A Pd atom occupying a Si lattice site in β-Si₃N₄ (charge -3, spin 1/2, about C1 symmetry, nucleus: N with 3 Si at 1.72 to 1.77 Å, 4.73 Å from the atom with the most spin) was studied in DD-PBE0 on HSE06 geometries, where its ¹⁴N isotropic hyperfine coupling constant equals 3.96 MHz, its ¹⁴N anisotropic hyperfine constant b (A∥ = a + 2b) equals 0.53 MHz, its CQ(¹⁴N) equals -2.36 MHz and its Voronoi atomic spin population ρ equals 0.011 electrons.
Within HSE06 on r2SCAN geometries, an In atom (bonded to 5 O; 2.76 Å from the defect) at interstitial H (charge +1; as a hydroxyl; nearest metals Zn at 2.3 Å, Zn at 2.3 Å, Zn at 2.6 Å, In at 2.6 Å and In at 2.8 Å) in amorphous oxide of In and Zn in the atomic ratio 1:1 (remark: such values missed their lab check, which had only other elements; a learned potential made the glass) is found to have a ¹¹⁵In nuclear quadrupole coupling constant (C_Q) of -164 MHz.
the elementary step MoBr₃* + * → MoBr₂* + Br* on Mo₅Si₃(110) with Si termination was studied in RPBE//rev-vdW-DF2 (remark: this method puts whole depositions too far uphill), where its energy of reaction with all species adsorbed separately equals -0.20 eV.
Within DFT-r2SCAN, interstitial H in amorphous In2O3 (in cells of 150 atoms) (150-atom sample no. 5) (remark: a learned potential made the glass; the activation energy is too high, to judge by measurements on In-Ga-Zn oxides) is found to have a long-range diffusion barrier relative to the most stable site, q = +1 of 1.25 eV.
The Ti-S pair (Ti on Ru's site and S on Ru's site) in Ru (space group P6₃/mmc, no. 194) (96-site supercell, 2.67 Å apart, on lattice sites 2.65 Å apart, sharing 2 host neighbours) was studied in RPBE on rescaled r2SCAN geometries (remark: the same calculation in r2SCAN missed its lab check on indium's pairs in Cu and Ag), where its binding energy of the complex (positive if association is favoured) equals 0.313 eV.
An H atom (of a hydroxyl; nearest O at 0.986 and 1.75 Å; its O has In at 2.19 Å (which has 6 O), In at 2.23 Å (5 O), In at 2.23 Å (5 O)) at interstitial H (charge +1; as a hydroxyl; nearest metals Zn at 2.3 Å, In at 2.6 Å, In at 2.7 Å, In at 2.7 Å and In at 2.8 Å) in amorphous oxide of In and Zn in the atomic ratio 2:1 was studied in DFT-r2SCAN (remark: such values missed their lab check, which had only other elements; a learned potential made the glass; the structure isn't a minimum in HSE06), where its electric quadrupole coupling constant C_Q of the ²H nucleus equals 0.224 MHz and its η (EFG) equals 0.05.
The nearest metal to an H on metal at an O vacancy holding one H (charge -1; with two electrons trapped on metals) in InGaZnO₄ in a low-density amorphous state at 5.24 g/cm³ was studied in HSE06 ΔSCF on r2SCAN geometries (remark: not checked against measurements; a learned potential made the glass; without the cell's charged background, about 0.2 eV higher per unit of positive charge; some sites may ionize in a larger cell; some sites include a lasting rearrangement of the glass; most sites are probably less stable than at charge +1), where its Ga 2p BE shift vs. the defect-free film's Ga mean (average of 16 Ga sites) equals -0.05 eV, its Ga 2p CLS (min. of 16 Ga sites, site BE minus average Ga BE in the defect-free film) equals -0.49 eV, its Ga 2p core-level binding energy shift relative to the Ga average in the defect-free film (maximum over 16 sites where the atom is Ga) equals 0.58 eV and its site-averaged gallium 2p core-electron binding energy shift (ΔCEBE) for the 13 sites bonded to 3 oxygen and 1 hydrogen atoms, relative to the gallium mean in the defect-free film equals -0.01 eV.
A complex of a N atom occupying an O lattice site and an As atom occupying a Ge lattice site in argutite (GeO₂) (charge +1, spin 1/2, about Cs symmetry, nucleus: Ge with 5 O at 1.86 to 1.88 Å and 1 N at 1.97 Å, 1.97 Å from the atom with the most spin) was studied in DFT-HSE06, where its ⁷³Ge NQCC (eQV_zz/h) equals -10.6 MHz, its quadrupole asymmetry parameter equals 0.85, its Voronoi atomic spin population ρ equals -0.007 electrons, its Ns↑ − Ns↓ in the atom's PAW sphere equals -0.004 electrons, its p contribution to the site's PAW-sphere spin magnetisation equals -0.009 electrons and its integrated d spin density inside the atomic PAW sphere equals -0.001 electrons.
Within rev-vdW-DF2, solid W(iPr-amd)(C3H7N)Cl3 (C3H7N has SMILES CC(C)[N-2]) (molecular crystal, space group P21/c, 8 formula units per primitive cell, an ordered model of a disordered crystal) (remark: this method missed its lab check on differences between like compounds; this functional's sublimation energies depend on the pseudopotentials) is found to have an electronic energy change on sublimation (no vibrational terms) of 127.6 kJ/mol, a Δ_subH at 298 K (approximated by static Δ_subE − 2RT) of 122.6 kJ/mol, a negative of the intermolecular contribution to the lattice energy (−U_inter) of 133.8 kJ/mol and an energy change upon gas-phase geometry optimization of a molecule extracted from the crystal of -6.3 kJ/mol.
Within DFT-HSE06, an Ir atom occupying a Si lattice site in 4H-SiC (4H polytype, charge 0, spin 1/2, on the hexagonal site of Si, about Cs symmetry, nucleus: Ir with 4 C at 1.99 to 2.05 Å, part of the defect and with the most spin) (remark: transition-metal guests' couplings missed their lab check; much of the isotropic part may be the PAW potential's error; the PAW potential made test molecules' isotropic parts too large; the orbital term is left out, and may be large; the isotropic part lacks core polarization; in a test radical the isotropic part was over 25% off the all-electron value) is found to have a smallest-magnitude principal value of the ¹⁹³Ir hyperfine tensor of 21.4 MHz, a principal ¹⁹³Ir hyperfine coupling constant (second largest in magnitude) of -56.9 MHz and a principal value of A(¹⁹³Ir) with the largest magnitude of -67.4 MHz.
Within r2SCAN ΔSCF on HSE06 geometries, a C atom (bonded to 1 H at 1.09 Å and 3 Si at 1.98 to 2.02 Å; 4.5 Å from the defect's centre; 0.5 Å into the amorphous SiO2 from the interface at the Si face (0001) of 4H-SiC) at an O vacancy with added 2 H (charge 0; 1.3 Å into the amorphous SiO2 from the interface at the Si face (0001) of 4H-SiC) in a stack of nitrided SiO₂ on the (0001) and (000-1) faces of 4H-SiC (remark: atoms' shifts narrowly missed their lab check; one small model of the interface; includes this model's interface dipole) is found to have a C 1s core-level shift (CLS) referenced to the average binding energy inside the 4H-SiC with the defect absent of 0.49 eV.
The reaction O-H* + O-Al(acac)2* → (O)2Al(acac)* + Hacac (later ligand exchange; following O-H* + Al(acac)3 → O-Al(acac)2* + Hacac; the grafted Al is bonded to one O of the surface) on amorphous SiO2 with 4.1 OH per nm² (1.45 nm² cell) was studied in RPBE//r2SCAN+rVV10 (remark: not checked against measurements; may be largely strain; one patch of a glass that a learned potential made), where its energy of reaction including desorption of the gaseous product equals 0.64 eV, its reaction energy to the adsorbed products, before desorption equals 0.80 eV and its energy required to desorb the gaseous product equals -0.16 eV.
Within DFT-HSE06, Rh on Al's site in alpha-Al2O3 (space group R-3c) (charge -3, spin 1/2, about C1 symmetry, nucleus: Rh with 3 O at 2.05 to 2.12 Å and 1 Al at 2.29 Å, part of the defect and with the most spin) (remark: transition-metal guests' couplings missed their lab check; this charge is never the stable one; the orbital term is left out, and may be large) is found to have an A_iso(¹⁰³Rh) of 80.0 MHz and an anisotropic ¹⁰³Rh hyperfine constant b (A∥ = a + 2b) of 24.3 MHz.
The Ti-F pair (Ti on Mo's site and F off-centre on a vacant Mo site) in Mo (space group Im-3m, no. 229) (108-site supercell) was studied in RPBE on rescaled r2SCAN geometries (remark: the same calculation in r2SCAN missed its lab check on indium's pairs in Cu and Ag; may include binding to the vacancy beside F), where its binding energy (most stable structure identified, positive for attraction and negative for repulsion) equals 0.369 eV.
Within HSE06 on r2SCAN geometries, an O atom (bonded to 4 Zn at 1.97 to 2.05 Å) in amorphous oxide of In and Zn in the atomic ratio 1:5 (defect-free, quenched sample 5) (remark: such values missed their lab check; a learned potential made the glass) is found to have a nuclear quadrupole coupling constant C_Q of ¹⁷O of 4.54 MHz.
Within rev-vdW-DF2, the band of the Si-H stretch of SiH bonded to three Si (one mode per cell) at the reacting site after the step Si2H6(g) → SiH3* + SiH3* (at two bonded surface atoms (bare Si and bare Ge)) on H-terminated Si(110) (apart from the reaction site) (1.3 nm² cell) (remark: the product may have lower forms) is found to have a d_avg of the bonds involved in the stretching mode of 1.503 angstrom.
Within HSE06 ΔSCF on r2SCAN+rVV10 geometries, a C atom (in C5HF6O2; bonded to 3 F and C; C-F 1.34 to 1.35 Å, C-C 1.51 Å) of reacted hexafluoroacetylacetone (enol) (split into C5HF6O2 (on Hf and O) and H (on O)) on clean m-HfO₂(001) (coverage 0.95 per nm²) (remark: not checked against measurements; the surface is metastable, as it has a lower form; other products may be lower) is found to have a C 1s XPS chemical shift vs. gas-phase Hhfac (reference C bound to 3 F and C, heavy-neighbor distances 1.34, 1.34, 1.34 and 1.52 Å) of -2.13 eV.
A complex of a Sc atom occupying a Ga lattice site and a Fe atom occupying a Ga lattice site in wurtzite GaN (space group P6₃mc, no. 186) (charge 0, spin 5/2, about C1 symmetry, nucleus: Sc with 4 N at 2.05 to 2.07 Å, part of the defect, 3.21 Å from the atom with the most spin) was studied in DFT-HSE06, where its Voronoi atomic spin population ρ equals 0.022 electrons, its Ns↑ − Ns↓ in the atom's PAW sphere equals 0.002 electrons, its p contribution to the site's PAW-sphere spin magnetisation equals 0.003 electrons and its integrated d spin density inside the atomic PAW sphere equals 0.020 electrons.
Within DFT-r2SCAN, a Ni atom occupying a Mg lattice site in rock-salt MgO (in its lowest form at each charge) (remark: the supercell may bias an open shell's anisotropy; not checked against measurements) is found to have a lower bound over defect orientations of the formation energy change per unit tensile biaxial strain in the (001) plane, charge +1, Fermi level at VBM of 3 meV/%, a maximum dE_f/dε over defect orientations for biaxial tensile strain in the (001) plane, q = +1, EF at the VBM of 67 meV/%, a strain derivative of the defect formation energy for uniaxial stress along [110] (tensile strain positive), charge state +1, EF at the VBM, minimum over defect orientations of 2 meV/% and a max ∂E_form/∂ε for [110] uniaxial stress, tension positive, maximum taken over orientations, charge state q = +1, εF = VBM of 32 meV/%.
A free-standing 0.43 nm thick (10-11) film of TaSi₂ (space group P6₂22, no. 180) (11 atomic layers, both faces Si-terminated and cut 0.67 Å above the next Si layer) was studied in DFT-r2SCAN (remark: magnetic here, unlike the bulk, perhaps spuriously; functionals differ widely on its moments), where its electronic density of states at the Fermi energy, N(EF) equals 0.344 states/(eV atom).
Within r2SCAN+rVV10, a rearranged form of bare monoclinic ZrO2(001), after adsorbing 0.9 HCl per nm² (1.07 nm² cell) (remark: from a provisional projection) is found to have a mean ICOHP of the intact O–Zr back bonds before modification, for surface O bonded to 1 H of the added atoms of -6.33 eV and a mean ICOHP of remaining oxygen–zirconium back bonds after the modification at surface O attached to 1 added H of -3.86 eV.
Within optB88-vdW//rev-vdW-DF2, the reaction HfHCp(NH)Cl* → HfHCp(NH)* + Cl* on Hf/N-terminated HfN(100) (remark: the same calculation in rev-vdW-DF2 missed its lab check) is found to have a forward activation barrier from the adsorbed reactant of 0.24 eV.
The reaction AsH2* → AsH* + H* (decomposition of an adsorbed fragment; the group's H moves to a surface Ge atom that is two bonds from its site, and its As atom bonds to a surface Ge atom that is two bonds from its site) at the two atoms of one dimer (Ge-AsH2 and Ge-H) on otherwise clean Si(001)-(2×1) with a Ge top layer (2.36 nm² cell) was studied in HSE06-D3(BJ)//r2SCAN+rVV10 (remark: not checked against measurements; a bare dimer is flat rather than buckled in some state; a state with two lone dangling bonds may have a lower, spin-polarized form), where its reaction energy ΔE equals 0.11 eV.
Within harmonic transition-state theory on optB88-vdW//rev-vdW-DF2, the reaction Sc(MeCp)3* → Sc(cyclo[C(CH2)CHCHCHCH])(MeCp)2* + H* on Al/Sc-terminated Al3Sc(111) precovered with 6.9 H per nm² (2.03 nm² cell) (remark: the same calculation in rev-vdW-DF2 missed its lab check on clean surfaces' barriers; the surface itself rearranges; the barrier may be too high, as the path starts above the reactants' lowest state; the search may have missed a lower arrangement of the layer; may be too fast, as any rise to the separated fragments isn't counted) is found to have a log10 k_fwd (s⁻¹) at 200 °C of -0.3, a log10 k_fwd (s⁻¹) at 300 °C of 2.0 and a log10 k_fwd (s⁻¹) at 400 °C of 3.6.